Computed values

formula & space group & case & functional & remark & result \\
\hline
RhNbO$_{4}$ & P2/c, no. 13 & (001) surface plane, 12.8 Å film & BLYP & - & ionization potential 5.6 eV \\
SrCa$_{2}$Nb$_{3}$O$_{9}$ & P$\bar{3}$m1, no. 164 & - & r2SCAN & - & density 5.062 g/cm³; mean distance to the nearest neighbour 2.155 Å; lattice constant a 5.672 Å; lattice constant c 6.953 Å; mean distance from Sr to its 12 nearest neighbours 2.849 Å; mean distance from Ca to its 12 nearest neighbours 2.832 Å \\
Pd7Ag5 & Pmm2 & Pt substituting for Pd (site 1 of 5), 1 in 21 & r²SCAN+SOC & doubtful: it includes the strain energy of another functional's geometry & substitution energy 0.1 eV \\
IrPt2Sn4 & R-3m & - & PBEsol & without LO-TO splitting & highest zone-center phonon frequency 182 cm⁻¹ \\
Zr5Sb3 & P63/mcm & neutral Sb-on-Zr antisite (8-fold site), 48-atom cell & SCAN+rVV10 & - & density of states within about 0.4 eV of the Fermi level 0.770 states/eV per atom \\
Ag6ZnO8 & Fm-3m & - & MACE-MPA-0 (machine-learned potential) & - & volume 16 Å³ per atom \\
HfTi$_{4}$C$_{2}$N$_{3}$ & I4mm, no. 107 & (110) surface plane, 6.5 Å film & HSE06 & doubtful: it includes the strain energy of another functional's geometry & surface energy 1.5 J/m² \\
Ti$_{3}$FeAl$_{3}$Si$_{2}$ & P31m, no. 157 & Ni replacing Si, 1 in 6 & PBEsol & - & density of states within about 0.4 eV of the Fermi level 0.669 states/eV per atom \\
BaMnS$_{2}$O$_{8}$ & P321, no. 150 & neutral missing O atom (3-fold site), 36-atom cell, from the pure elements & PBEsol & doubtful: the cells may differ in a second way, such as a distortion that only some of them made, so their differences needn't come from the stated change & formation energy 2.7 eV \\
Zr$_{3}$InC & C2/m, no. 12 & neutral missing Zr atom (15-fold site), 30-atom cell & HSE06 & - & density of states within about 0.4 eV of the Fermi level 0.464 states/eV per atom \\
Ta$_{3}$W$_{2}$ & I4/mmm, no. 139 & Nb replacing W, 1 in 10 & LDA & - & density of states within about 0.4 eV of the Fermi level 0.956 states/eV per atom \\
Sr2Ni4SnSb3 & P-4m2 & neutral Sb vacancy (4-fold site), 30-atom cell, from the pure elements & MACE-MPA-0 (machine-learned potential) & - & formation energy 2.1 eV \\